crystal; symmetry; functional; modulus of rigidity [GPa]; elastic modulus [GPa]
orthorhombic CsHg2; Imma; r²SCAN+rVV10; 6; 16